Computed values

r2SCAN meta-GGA predicts that hexagonal Ti3Ni2Al3 (P-62m, No. 189) has a real part of the dielectric function at 633 nm of -5.8 and an ε″(633 nm) of 27. r²SCAN+rVV10 gives Ba2Au4SnSb3 (P-4m2) a real part of the dielectric function at 633 nm of 3.3 and an ε″(633 nm) of 16. r2SCAN meta-GGA predicts that Ca2Ni4PdAs3 (P-4m2) has a real part of the dielectric function at 633 nm of -3.5 and an ε″(633 nm) of 15. r²SCAN+rVV10 gives rhombohedral AgCoTe2 (R-3m, No. 166) a real part of the dielectric function at 633 nm of 8.9 and an ε″(633 nm) of 16.